Calculated properties

compound; space group; system; functional; remark; result; measured
Ga2TeSe; -; sheet; DFT (PBE); doubtful; electron affinity 4.0 eV; -
Ru2Ni; P-3m1; -; DFT (PBEsol); -; volume 13 Å³ per atom; -
BiSb3Se3Te3; Cm; arsenic replacing selenium (As_Se) (next to 3 Bi and 3 Sb), 1-in-9 replacement; PBE+D3(BJ); -; "lattice constant a 7.211 Å; lattice constant b 4.151 Å; lattice constant c 19.47 Å; mean distance from the doped site to its 6 nearest neighbours 2.952 Å; change in volume per atom -1.087 %"; -
chalcopyrite copper aluminium disulphide(110); I-42d; d_slab = 7.4 Å; DFT-LDA; -; ionization potential 5.6 eV; -
In2AlSb3; P3m1; neutral aluminum vacancy (V_Al), 24-atom simulation cell; r2SCAN meta-GGA; -; "computed widest gap near the Fermi level 0.443 eV; computed gap between filled and empty levels 0.000 eV"; -
La2OS2(010); Pnma; d_slab = 6.1 Å; DFT (PBEsol); -; "mean distance to the nearest neighbour 2.485 Å; distance between the film's outermost nuclei 6.038 Å; shortest distance between two atoms 2.118 Å"; -
TiO2; Pnma; (010) surface, 3.8 Å film; Buckingham (force field); doubtful; surface energy 0.8 J/m²; TiO2 (rutile, P42/mnm): mean surface energy 2.2 J/m² (surface enthalpy)
NbSeSBr2; Cm; -; DFT (PBE); doubtful: it includes the strain energy of another functional's geometry; energy of mixing from NbSe2Br2 and NbS2Br2 in the C2/m structure 7.861 meV/atom; -
ZrNbCN(11-20); P3m1; d_slab = 9.4 Å; PET-OMAD-S (machine-learned potential); -; surface energy 3.0 J/m²; -
Al2Ge2O7(001); C2/c; d_slab = 9.1 Å; DFT (PBE); -; electron affinity 4.5 eV; -
RuTiO4; Cmmm; (010) surface, 13.3 Å film; DFT (PBE); -; "density of states within about 0.2 eV of the Fermi level 0.511 states/eV per atom; spin polarisation near the Fermi level -19.34 %; largest spin moment on one atom 0.911 μB"; -
half-Heusler MnNiAs(110); -; d_slab = 6.0 Å; DFT (PBE); -; net magnetic moment 1.3 μB per atom; -